First-principles data

At the HISS+SOC level, a slab model of the (11-20) surface of LaSr2Te3 (about 9 Å thick ({110} on the underlying cubic axes)) shows a computed VBM–CBM gap of 0.00 eV. At the r²SCAN level, perovskite CrInO3 (001) (7.7 Å film) (remark: not the ground state) shows a computed VBM–CBM gap of 0.83 eV. According to DD-r2SCANH, monoclinic Te4BiAs3Cl4 (space group Cm, no. 8) has a computed VBM–CBM gap of 1.66 eV. At the r²SCAN level, rhombohedral HgMnTe2 (11-20) (space group R-3m, no. 166) (5.7 Å film) shows a computed VBM–CBM gap of 0.00 eV. According to HSE, monoclinic AuPd5 (010) (space group C2/m, no. 12) (12.4 Å film) has a computed VBM–CBM gap of 0.00 eV. At the sX-LDA level, rhombohedral HgMgI2 (11-20) (space group R-3m, no. 166) (6.1 Å film) shows a computed VBM–CBM gap of 2.89 eV. At the HSE level, the (100) surface of BaAu2SnSb (space group I-4m2) (9.4 Å film) shows a computed VBM–CBM gap of 0.00 eV. According to DFT-LDA, the (100) surface of ScCoNiGe2 (space group I-4m2) (7.6 Å film) has a computed VBM–CBM gap of 0.00 eV.